With PBE+D3(BJ), we obtain for MoNbS2Se2 (P3m1) an E_form of -0.92 eV atom⁻¹.